Task: estimate the transition-state theory on rev-vdW-DF2//r2SCAN+rVV10 result for the reaction [C4H10O3P]* + Ru(chd)(CO)3 → [C4H10O3P]Ru(chd)(CO)2* + CO (Ru(chd)(CO)3 = tricarbonyl(1,3-cyclohexadiene)ruthenium) at a full inhibitor layer of butylphosphonic acid (bound by BuPO3H2 + OH* → PC4H10O3* + H2O; 0.7 per nm²) on SiOCH model surface of methylated a-SiO2 (2.8 Si-CH3/nm², 1.4 OH/nm²) (1.45 nm² cell, gas at 10 Pa) (remark: not checked against measurements; an unconfirmed saddle; one patch of a glass that a learned potential made; the slab may have a lower form; with estimated vibrations).
Answer: common logarithm of the net per-site reaction rate in s⁻¹ at 150 °C, competition from other reactions ignored -25.6, common logarithm of the net per-site reaction rate in s⁻¹ at 250 °C, competition from other reactions ignored -21.2 and common logarithm of the net per-site reaction rate in s⁻¹ at 350 °C, competition from other reactions ignored -18.2